Task: estimate the r²SCAN ΔSCF result for the Bi-Pt pair (Bi_Si–Pt_Si) in c-Si (charge +1, atom: Si with 1 Pt at 2.34 Å and 3 Si at 2.35 to 2.38 Å, 2.3 Å from the defect) (remark: such values missed their lab check; the ground state's spin is unsure; one k-point can split like atoms by about 0.3 eV; the frozen core may make Si's shifts 10 to 20% too large).
Answer: initial-state term of ΔEB(Si 2p) (defective minus perfect crystal) 0.62 eV